Computed values

Task: estimate the optB88-vdW result for Al4Ir5Mo2Ru in I4/mmm (+1.6% uniaxial strain along [100], other dimensions held).
Answer: D(E) averaged from about 0.4 eV below to about 0.4 eV above E_F 0.331 states/eV per atom

Task: estimate the HISS result for Fe3AlGe2 in Cmmm.
Answer: D(E) averaged from about 0.4 eV below to about 0.4 eV above E_F 0.307 states/eV per atom, spin polarization near the Fermi level -1.90 % and highest spin magnetic moment among all atomic sites 2.836 μ_B

Q: What does DFT-PBEsol give for AlPd2Zn in Fm-3m?
A: The D(E) averaged from about 0.4 eV below to about 0.4 eV above E_F is 0.375 states/eV per atom and the ω_max(Γ) of the simulation cell is 289.6 cm⁻¹.

Q: What does rSCAN give for Mn2Nb3Pd in P4/mmm?
A: The D(E) averaged from about 0.4 eV below to about 0.4 eV above E_F is 0.614 states/eV per atom.

Q: What does DFT-PBEsol give for CaSi2Zn2 in I4/mmm (remark: doubtful: it relaxed to a cell whose proportions differ from the given one's by over 8%)?
A: The D(E) averaged from about 0.4 eV below to about 0.4 eV above E_F is 0.231 states/eV per atom.

Q: What does DFT-HSE06 give for SeSn2Te2 in C2/m?
A: The D(E) averaged from about 0.4 eV below to about 0.4 eV above E_F is 0.388 states/eV per atom.

Task: estimate the DFT-r2SCAN result for V in Im-3m.
Answer: D(E) averaged from about 0.4 eV below to about 0.4 eV above E_F 1.612 states/eV per atom, G_VRH 29.99 GPa, Hill Young's modulus E_H 85.58 GPa, C11 275.9 GPa, C12 153.6 GPa and C44 17.81 GPa
When it is measured, the shear modulus is 46.4 GPa, the Young's modulus is 131 GPa (bcc, 298 K), the C11 is 229 GPa (single crystal, 300 K), the C12 is 119 GPa (cubic, single crystal, 293 K) and the C44 is 43.2 GPa (bcc, 298 K).

Q: What does PBEsol+SOC give for Ni2PtFe in P4/mmm?
A: The D(E) averaged from about 0.4 eV below to about 0.4 eV above E_F is 0.981 states/eV per atom, the highest spin magnetic moment among all atomic sites is 2.996 μ_B and the highest atom-resolved orbital moment m_L in absolute value is 0.079 μ_B.

Q: What does r²SCAN+rVV10 give for Ge5S2Se6Te2 in P3m1?
A: The D(E) averaged from about 0.4 eV below to about 0.4 eV above E_F is 0.346 states/eV per atom.

Task: estimate the DFT (LDA) result for N3OS2Y6 in C2/m.
Answer: D(E) averaged from about 0.4 eV below to about 0.4 eV above E_F 0.275 states/eV per atom

Q: What does rev-vdW-DF2 give for ZnHgAl in P4/nmm (remark: doubtful)?
A: The D(E) averaged from about 0.4 eV below to about 0.4 eV above E_F is 0.312 states/eV per atom.

Task: estimate the rVV10 result for S6Te2TiW3 in P3m1.
Answer: D(E) averaged from about 0.4 eV below to about 0.4 eV above E_F 0.194 states/eV per atom, G_VRH 29.59 GPa, Hill Young's modulus E_H 74.56 GPa, C11 177.2 GPa, C12 43.42 GPa and C13 13.09 GPa

Q: What does DFT-HSE06 give for W2V4C5Si in P3m1?
A: The D(E) averaged from about 0.4 eV below to about 0.4 eV above E_F is 0.443 states/eV per atom.

Q: What does r²SCAN+SOC give for Ca2IrN2Rh in Pmmm?
A: The D(E) averaged from about 0.4 eV below to about 0.4 eV above E_F is 0.396 states/eV per atom.

Q: What does HISS give for AlIr2Zn in I4/mmm?
A: The D(E) averaged from about 0.4 eV below to about 0.4 eV above E_F is 0.182 states/eV per atom.

Task: estimate the DFT-r2SCAN result for magnetite (Fe3O4) (at 10 GPa).
Answer: D(E) averaged from about 0.4 eV below to about 0.4 eV above E_F 0.438 states/eV per atom and spin polarization near the Fermi level -99.37 %